Calculated properties

one Ca atom on free-standing monolayer 1T-HfS2 with two S vacancies, one in each face and as close as they can be; rev-vdW-DF2 on r2SCAN+rVV10 geometries (remark: the same calculation in r2SCAN+rVV10 missed its lab check); depth of the deepest binding site below the free-atom energy (positive if bound): 2.94 eV; energy of the transition state for crossing the sheet, with the free atom as zero: -1.14 eV; most favourable site energy, adatom on the perfect sheet taken as zero: 0.52 eV; energy of the penetration transition state referenced to the adatom on the pristine sheet: 2.32 eV
gas-phase reaction B(CH₃)₃ + HI → BI(CH₃)₂ + CH₄; transition-state theory with Eckart tunneling on CCSD(T)//ωB97X-D3(BJ) (remark: the same calculation in ωB97M-V missed its lab check on rates; its basis overbinds saddles with such heavy atoms, so the barrier is probably too low); base-10 logarithm of the limiting high-pressure rate constant k∞ in cm³ molecule⁻¹ s⁻¹ at 100 °C: -23.3; base-10 logarithm of the limiting high-pressure rate constant k∞ in cm³ molecule⁻¹ s⁻¹ at 200 °C: -21.2; base-10 logarithm of the limiting high-pressure rate constant k∞ in cm³ molecule⁻¹ s⁻¹ at 300 °C: -19.8; base-10 logarithm of the limiting high-pressure rate constant k∞ in cm³ molecule⁻¹ s⁻¹ at 400 °C: -18.7
aqueous Sc-O scission with H₃PO₄ as the etching species (ScCl₂(H₂O)-OSc(OH)₂(H₂O) cluster for Sc₂O₃), extra explicit waters: 3, etchant: 1 M, path: new group binds to the metal first; ωB97M-V/C-PCM//B3LYP-D4 (remark: this method missed its lab check; the metal has fewer neighbors than in many solids, so may react far more easily than its film; the metal may hold too few waters; ωB97M-V's barriers on metals are below measured ones; forms with a further bridge, which can be much lower, were left out); overall free-energy barrier ΔG‡ (25 °C, largest climb from the reactants or any earlier minimum): 55.4 kJ mol⁻¹; log₁₀(k_TST/s⁻¹) per bond (25 °C, [etchant] = 1 M): 3.1
aqueous [Ce(C3H5O3)(H2O)7]²⁺, tricapped trigonal prismatic, doublet, ligand bound by 1 alcohol OH and 1 carboxyl O, protonated at coordinated alcohol O; ligand, in any protonation state: L-lactate; ωB97M-V/SMD//B3LYP-D4 with no outer waters; Wiberg bond index (WBI) for Ce–O(carboxyl): 0.43; WBO(Ce–OH, ligand alcohol): 0.32; min. Ce–O(aqua) Wiberg bond order (WBO): 0.26; largest Wiberg index between cerium and any aqua ligand: 0.29
amorphous mixed oxide of indium, gallium and zinc in the atomic proportions 10:1:1, In atom (bonded to 5 O; 3.06 Å from the defect) at interstitial H (charge -1; as H on metal; nearest metals In at 1.7 Å, In at 2.0 Å, In at 3.1 Å, In at 3.5 Å and Ga at 3.7 Å); r²SCAN (remark: not checked against measurements; a learned potential made the glass; usually not the lowest form at this charge; without the cell's charged background, about 0.2 eV higher per unit of positive charge; with the core hole its sign may differ); In 1s BE shift (initial state only) vs. mean In BE of the defect-free film: -0.20 eV; initial-state In 1s core-level shift (CLS) from the same atom's binding energy in the pristine structure: -0.01 eV
monoclinic zirconium(IV) oxide, Hᵢ–La_Zr complex, charge +1, spin 1/2, about C1 symmetry, nucleus: Zr with 7 O at 2.03 to 2.32 Å, 3.95 Å from the atom with the most spin; HSE06 (remark: a lower, rearranged state exists; the isotropic part is numerically unsure by about 3 MHz; the isotropic part lacks core polarization); A(⁹¹Zr) principal value (smallest in magnitude): -3.47 MHz; zirconium-91 principal hyperfine coupling (intermediate in magnitude): -3.56 MHz; ⁹¹Zr principal hyperfine coupling constant of largest magnitude: -15.5 MHz
β-Si3N4(0001) with 6.0 NH2 and 6.0 NH per nm², band of the N-H stretch of weakly hydrogen-bonded NH bonded to Hf and Si (one mode per cell) at the reacting site after the step N-Hf(NH2)(NEtMe)2* + NH3 → N-Hf(NH2)2(NEtMe)* + HNEtMe (earlier: Hf(NEtMe)4 binds at N-H and loses NEtMe as HNEtMe, then NH3 replaces the grafted group's NEtMe with NH2, releasing HNEtMe), 1.5 nm² cell; PBEsol (remark: the product may have lower forms); average length of the bonds undergoing the stretching vibration: 1.025 Å
diamond (space group Fd-3m) doped with 0.781 at.% substitutional antimony on carbon sites (1.4×10²¹ atoms/cm³), neutral dopants in a periodic supercell, undoped r2SCAN lattice parameters, without SOC; HSE06 on r2SCAN geometries (remark: this method missed its lab check; the mass is rough, as the band is strongly mixed); optical (conductivity) effective mass of electrons: 0.421 mₑ; ωp (unscreened): 2.13 eV
interstitial H in amorphous In-Mg-Zn oxide (In:Mg:Zn = 3:1:2), mean over 3 sites with 1 In + 1 Zn around the site; HSE06 (remark: a learned potential made the glass; not checked against measurements; in r2SCAN it would probably ionise first at some sites); lowest saddle-point energy relative to the initial site for one H hop between metals, q = -1: 0.70 eV
initially unpassivated GaAs(110) with hydrogen adsorbed to an areal density of 17.7 atoms/nm², surface unit cell of 1.35 nm²; RPBE//r2SCAN+rVV10 (remark: a rebuilt layer, which a real surface needn't reach; r2SCAN+rVV10 missed its lab check on level shifts); vacuum level offset between the modified and unmodified surfaces (modified minus unmodified), referenced to the bulk-like region of the slab: -0.60 eV
elementary step CH₃C(CH₃)OH* + * → CH₃C(CH₂)OH* + H* on Pt(111); rev-vdW-DF2 (remark: this method missed its lab check); forward activation barrier from the adsorbed reactant: 0.71 eV
amorphous InGaZnO4 of low density (5.24 g/cm³), In atom (with a share of the trapped electrons; neighbours O at 2.07, 2.13 and 2.21 Å; nearest metal In at 2.84 Å; 1.78 Å from the defect) at an O vacancy with one H 4.2 Å away (charge -1; as H on metal; the missing O was bonded to 2 In and 1 Zn; the metals nearest to the vacant site are In at 1.6 Å, In at 1.8 Å, Zn at 2.2 Å, Zn at 2.6 Å and In at 3.4 Å); HSE06 on r2SCAN geometries (remark: such values missed their lab check, which had only other elements; a learned potential made the glass; metals trap two of the electrons, and in HSE06 such forms are almost never as stable as charge +1); ¹¹⁵In quadrupole coupling C_Q (eQV_zz/h): 214 MHz; asymmetry parameter η of the electric field gradient tensor: 0.78
reactant-side complex (gas-phase protolysis, Ta(OH)₂Br₃ + H₂O → Ta(OH)₃Br₂ + HBr), total electron spin 0; PBE0-D3(BJ)//ωB97X-D3(BJ) (remark: not checked against measurements); relative enthalpy ΔH at 298 K (isolated reactants taken as zero): -66.7 kJ mol⁻¹
MFM capacitor at V = 0 (film: Pca21 Hf₀.₅Zr₀.₅O₂ (001), both electrodes: Au (110)), cation-ordered monodomain film of 8 cation layers, fcc Au electrodes strained to the film lattice, sharp interfaces, P relative to cubic fluorite, layer index increasing along P; r2SCAN+rVV10 (remark: not checked against measurements; the electrode is strained by up to 6.0%; an electrode reconstructed); plane-resolved DOS at E = EF in cation plane no. 1: 0.011 per eV per cation; plane-resolved DOS at E = EF in cation plane no. 2: 0.00086 per eV per cation; plane-resolved DOS at E = EF in cation plane no. 3: 4e-05 per eV per cation; plane-resolved DOS at E = EF in cation plane no. 4: 4e-06 per eV per cation; plane-resolved DOS at E = EF in cation plane no. 5: 2.1e-05 per eV per cation; plane-resolved DOS at E = EF in cation plane no. 6: 0.00025 per eV per cation
the reaction NH2* → NH* + H* on Si/Ti-terminated Ti5Si3(0001); rev-vdW-DF2 (remark: this method missed its lab check; the program warned about an electronic state); forward activation barrier from the adsorbed reactant: 0.42 eV
dmap dissociation from adsorbed Al(C₂H₅)₂(dmap) on Al-terminated NiAl(100), dmap: 1-dimethylamino-2-propoxide; harmonic transition-state theory on r2SCAN+rVV10//rev-vdW-DF2 (remark: the same calculation in rev-vdW-DF2 missed its lab check on barriers); log₁₀ of the forward rate constant kf (s⁻¹) at 200 °C: 8.5; log₁₀ of the forward rate constant kf (s⁻¹) at 300 °C: 9.4; log₁₀ of the forward rate constant kf (s⁻¹) at 400 °C: 10.0; log10 of the reverse rate constant in s⁻¹ at 300 °C, per site at unit coverages: 5.9; log10 of the reactive sticking probability at 300 °C: 0.0